First-principles data

At the r2SCAN+rVV10//rev-vdW-DF2 level, Rh(CH2CHCH2)2(ads) → Rh(CH2CHCH2)(CH2CHCH)(ads) + H(ads) on RhAl(110) with mixed Al/Rh termination (remark: this method puts whole depositions too far uphill) shows an energy of reaction with all species adsorbed separately of -0.50 eV.

According to optB88-vdW//r2SCAN+rVV10, the reaction Mo(C6H6)2 → C12H11Mo* + H* (by C-H scission) at a full inhibitor layer of bis(dimethylamino)dimethylsilane (bound by SiMe2(NMe2)2 → SiC6H17N2* + ½ H2; 2.0 per nm²) on bare Mo(110) surface (slab cell with a surface area of 1.54 nm²) (remark: not checked against measurements; a structure isn't fully relaxed; the inhibitors move aside, over an unknown barrier) has a reaction energy to the adsorbed products, relative to the separated reactants of 0.50 eV.

At the HSE06-D3(BJ)//r2SCAN+rVV10 with a CCSD(T) cluster correction level, the etch step (*Si)GeBr3 + H(g) → *Si• + GeHBr3(g) (H• breaking the last Ge-Si back bond, from the Ge side) on Si(111) covered by 1 ML H (one per top Si atom) (A = 1.15 nm² per surface cell) (remark: not checked against measurements; its electronic state is in doubt) shows a reaction energy before product desorption, relative to the separated reactants of -0.81 eV and a product desorption energy of 0.51 eV.

According to r2SCAN+rVV10//rev-vdW-DF2, AlH2(CH2CHCH2)* → AlH2* + CH2CHCH2* on Al/Ni-terminated NiAl(110) (remark: this method puts whole depositions too far uphill) has an energy of reaction with all species adsorbed separately of 0.25 eV.

According to rev-vdW-DF2, the dissociation step *CCHC(C)CHCCHC → *CCHC(C)CHC + *CHC on the (10-11) facet of Ru (remark: not checked against measurements) has an energy of reaction with all species adsorbed separately of -0.15 eV.

At the optB88-vdW//rev-vdW-DF2 level, NH3_ads + F_ads → NH2_ads + HF_ads over PtSi(011) with Si termination (cell axes b < a < c) (remark: not checked against measurements) shows an energy of reaction with all species adsorbed separately of 1.57 eV.

According to r2SCAN+rVV10//rev-vdW-DF2, the reaction Co(EtCp)2* + H* → Co(EtCp)* + EtCpH* on Si-terminated CoSi2(111) (EtCpH: 1-ethylcyclopentadiene) (remark: this method puts whole depositions too far uphill) has an energy of reaction with all species adsorbed separately of -1.51 eV.

At the HSE06-D3(BJ)//r2SCAN+rVV10 level, the reaction Si (adatom) + Al (top layer) → Si (top layer) + Al (adatom) (an adatom's exchange into the top layer) on clean AlAs(110) (1.36 nm² cell) (remark: not checked against measurements) shows a ΔE_rxn of -0.01 eV.

According to RPBE//r2SCAN+rVV10, the reaction O-H* + O-InMe2* → (O)2InMe* + CH4 (later ligand exchange; following O-H* + InMe3 → O-InMe2* + CH4; the grafted In is bonded to one O of the surface) on amorphous SiO2 with 4.1 OH/nm² (lateral cell area of 1.45 nm²) (remark: not checked against measurements; one patch of a glass that a learned potential made) has a reaction energy with products at infinite separation of -0.40 eV and a pre-desorption reaction energy (to adsorbed products) of -0.08 eV.

At the RPBE//rev-vdW-DF2 level, the decomposition of an adsorbed C6 chain to adsorbed CCCC and adsorbed C2 on the (211) surface of iridium (chain-C6: a chain of bare carbon atoms) (remark: not checked against measurements) shows an energy of reaction with all species adsorbed separately of -0.92 eV.

At the optB88-vdW//r2SCAN+rVV10 level, the reaction O-H* + Mo(NtBu)2(NMe2)2 → O-Mo(NtBu)2(NMe2)* + HNMe2 (Mo(NtBu)2(NMe2)2 = bis(tert-butylimido)bis(dimethylamido)molybdenum) at a full inhibitor layer of acetylacetone (enol) (bound by Hacac + OH* → C5H7O2* + H2O; 3.6 per nm²) on amorphous Al2O3 with 7.2 OH per nm² (1.11 nm² cell) (remark: not checked against measurements; a surface atom is drawn up, over an unknown barrier; one patch of a glass that a learned potential made; the slab has a lower form) shows a reaction energy to the adsorbed products, relative to the separated reactants of -0.34 eV and a ΔE_rxn (separated reactants → separated products) of -0.57 eV.

According to rev-vdW-DF2, CH2C_ads → CH2_ads + C_ads on RhSi(011) (MnP prototype, Si surface termination, Miller indices for b < a < c) (remark: not checked against measurements) has an energy of reaction with all species adsorbed separately of 1.02 eV.